When the dissociative attachment process e + AsFCl2 → Cl⁻ + AsFCl in the gas phase is calculated with B2GP-PLYP-D3(BJ)//ωB97X-D3(BJ) (remark: not checked against measurements), the thermochemical threshold energy at 0 K is -0.26 eV. When the band of the symmetric Ru-C stretch of CH3 bonded to three Ru (mixed with the skeletal bend at Ru bonded to C and 9 Ru; one mode per cell) at the reacting site before the step Me* + H* → CH4 (earlier: CH4 dissociates at a bond to H) on Ru(0001) with no preadsorbed species (simulation cell of 1.0 nm²) is calculated with PBEsol (remark: not checked against measurements), the infrared intensity (per cell, field normal to the surface) is 0.0 km/mol. When tantalum diboride [P6/mmm, hexagonal] is calculated with r²SCAN, the bulk modulus (uniform strain with no internal relaxation) is 317 GPa. When a surface Al atom (bonded to 6 Ru and 3 Al, and to C and Co of the adsorbate; 0.1 Å below the adsorbate-free surface's top heavy atom) beside intact adsorbed dicobalt hexacarbonyl tert-butylacetylene on RuAl(110) (clean surface) (at a coverage of 1.00/nm²) is calculated with r²SCAN ΔSCF on r²SCAN+rVV10 geometries (remark: its lab check passed, but had no case like this; its calibration, in a metal, may not carry over; at best metastable, as a reacted form is lower), the core-level Al 2p3/2 binding energy (from the Fermi level, calibrated to one measured line) is 72.01 eV.